When Pt substituting for Pd (site 2 of 3) in Y2Pd4GaSn3 (C222) (1 in 12) is calculated with r2SCAN, the density of states within about 0.4 eV of the Fermi level is 0.472 states/eV per atom.
We ran HSE06 on S_N (next to 4 Hf) in LaCuHf2N4 (Cmcm, no. 63) (1 in every 16 substituted) and found that its substitution energy is 0.22 eV.